{"compound": "Ta3WS7Se", "space_group": "Cm", "method": "rVV10", "density of states within about 0.4 eV of the Fermi level [states/eV per atom]": 0.525}
{"compound": "orthorhombic La-Pt-Zn compound La₄Pt₃Zn", "space_group": "Pmm2, No. 25", "system": "mercury at the zinc position (Hg_{Zn}), 1 in 4", "method": "r²SCAN+SOC", "remark": "doubtful: it includes the strain energy of another functional's geometry", "substitution energy [eV]": -0.50}
{"compound": "triclinic Mg₄Pb₄Te₃SSe₄", "space_group": "P1, No. 1", "method": "HSE06", "mean distance from Te to its 6 nearest neighbours [Å]": 3.067}
{"compound": "rhombohedral magnesium rhodium fluoride MgRhF₆", "space_group": "R-3, No. 148", "system": "bismuth at the rhodium position (Bi_{Rh}), 1 in 4", "method": "SevenNet-0 (machine-learned potential)", "substitution energy [eV]": -2.80}
{"compound": "tetragonal Ca-Ir-Sn compound CaIr₂Sn₂", "space_group": "P4/nmm, No. 129", "system": "(110) face, 4.4 Å film", "method": "r²SCAN", "remark": "doubtful", "density of states within about 0.2 eV of the Fermi level [states/eV per atom]": 0.423}
{"compound": "trigonal lithium niobium fluoride Li₂NbF₆", "space_group": "P-31m, No. 162", "system": "(10-10) face, 4.3 Å film", "method": "HSE06", "density of states within about 0.2 eV of the Fermi level [states/eV per atom]": 0.550}
{"compound": "orthorhombic La-Zn-Al compound LaZnAl", "space_group": "Pnma, No. 62", "system": "(110) face, 7.9 Å film", "method": "SevenNet-l3i5 (machine-learned potential)", "surface energy [J/m2]": 0.97}
{"compound": "tetragonal titanium selenide Ti₃Se", "space_group": "I-4, No. 82", "system": "(100) face, 10.1 Å film", "method": "PBEsol+DMFT", "largest lasting moment of a d shell in the paramagnet [μB]": 0.527, "largest instantaneous moment of a d shell [μB]": 1.763, "mass enhancement of the quasiparticles": 1.302}